First-principles data

crystal  system  theory  remark  minimum single-hop activation energy for 2 M–H → H<sub>2</sub> (q = 0) [eV]
O vacancy occupied by two H in amorphous InGaZnO<sub>4</sub>  averaged across sites  HSE06 (relaxed in HSE06)  a learned potential made the glass; not checked against measurements; a larger cell would probably lower r2SCAN's barrier at some sites  1.31